GFN1-xTB (tight binding) run on C2GeSi (R3m), at 4 GPa finished: electronic density of states near the Fermi level (within about 0.2 eV) = 0.310 states/eV per atom
DFT (PBEsol) run on BaAgGa₃ (I4mm), applied [001]–[100] shear of +1.12% finished: electronic density of states near the Fermi level (within about 0.2 eV) = 0.417 states/eV per atom, strain energy E_s = 0.325 meV/atom, shear stress = 0.421 GPa
DFT (PBEsol) run on MgCuSn₂Sb₄ (I-4) finished: formation enthalpy = 0.0 eV atom⁻¹
PBEsol+DMFT run on Co6SiSb (P4/mmm), -2.25% uniaxial strain along [001], other dimensions held finished: calculated band-gap energy = 0.0 eV
DFT (PBEsol) run on Ba₂IrAu (R3m), -1.2% (0001) biaxial strain finished: average volume per atom = 37 Å³/atom
hybrid DFT (HSE06) run on cubic pyrochlore calcium pyrotantalate, +1% (001) biaxial strain finished: calculated band-gap energy = 3.7 eV
MN15-L run on CaB₂Se₄ (I4/m) (remark: doubtful) finished: average electron effective mass = 0.93 m₀
hybrid DFT (HSE06) run on MnTe2 (Cmce) finished: net magnetization = 1.0 μB/atom